DFT results

a (110)-oriented tetragonal Ag1 Ga1 Ge1 Se4 surface (space group I4̄, tetragonal) was studied in r2SCAN+rVV10 (remark: perhaps lowered by a distortion), where its γ_surf equals 0.60 J/m2.
Within r2SCAN meta-GGA, orthorhombic Al1 Ga3 K4 O8 (space group Pca2₁, orthorhombic) (temperature: 300) is found to have a four-phonon contribution to the total scattering rate of heat-carrying phonons at room temperature (BTE, r2SCAN) of 28.2 % and a MFP below which phonons contribute 50% of κ_lat at room temperature (r²SCAN, BTE) of 12.0 nm.
Within r2SCAN meta-GGA, LiAl3Si6 (space group Cmmm) is found to have a cell volume per atom of 17.6 A^3/atom.
Within r2SCAN+rVV10, tetragonal Be2 Se3 Zn1 (space group I4̄m2, tetragonal) is found to have a cell volume per atom of 18.8 A^3/atom.